Simulation summary

formula & space group & method & result \\
\hline
Al2Si4W3 & No. 5 & r2SCAN meta-GGA & ε2 at 3 eV excluding the intraband (Drude) term 17; ε2 at 5 eV excluding the intraband (Drude) term 23 \\
GaNiRhTi & No. 216 & r2SCAN meta-GGA & ε2 at 3 eV excluding the intraband (Drude) term 23; ε2 at 5 eV excluding the intraband (Drude) term 10 \\
Au2Ge4La3 & No. 12 & r2SCAN meta-GGA & ε2 at 0.5 eV excluding the intraband (Drude) term 32; ε2 at 0.75 eV excluding the intraband (Drude) term 28; ε2 at 1 eV excluding the intraband (Drude) term 25; ε2 at 1.25 eV excluding the intraband (Drude) term 24; ε2 at 1.5 eV excluding the intraband (Drude) term 23; ε2 at 2 eV excluding the intraband (Drude) term 17 \\
Ca2Cu4Ga3Sn & No. 115 & r2SCAN meta-GGA & ε2 at 0.5 eV excluding the intraband (Drude) term 75; ε2 at 0.75 eV excluding the intraband (Drude) term 71; ε2 at 1 eV excluding the intraband (Drude) term 33; ε2 at 1.25 eV excluding the intraband (Drude) term 24; ε2 at 1.5 eV excluding the intraband (Drude) term 24; ε2 at 2 eV excluding the intraband (Drude) term 15 \\
AgAu4Cu & No. 12 & r2SCAN meta-GGA & ε2 at 3 eV excluding the intraband (Drude) term 7.0; ε2 at 5 eV excluding the intraband (Drude) term 4.7 \\
BrReTh & No. 164 & r²SCAN+rVV10 & ε2 at 0.5 eV excluding the intraband (Drude) term 4.8; ε2 at 0.75 eV excluding the intraband (Drude) term 15; ε2 at 1 eV excluding the intraband (Drude) term 15; ε2 at 1.25 eV excluding the intraband (Drude) term 7.0; ε2 at 1.5 eV excluding the intraband (Drude) term 6.2; ε2 at 2 eV excluding the intraband (Drude) term 9.6 \\
MgZr5Al3 & P63/mcm & r2SCAN meta-GGA & ε2 at 3 eV excluding the intraband (Drude) term 17; ε2 at 5 eV excluding the intraband (Drude) term 8.5 \\
AuZn8 & I4/mmm & r2SCAN meta-GGA & ε2 at 0.5 eV excluding the intraband (Drude) term 187; ε2 at 0.75 eV excluding the intraband (Drude) term 102; ε2 at 1 eV excluding the intraband (Drude) term 63; ε2 at 1.25 eV excluding the intraband (Drude) term 35; ε2 at 1.5 eV excluding the intraband (Drude) term 21; ε2 at 2 eV excluding the intraband (Drude) term 10 \\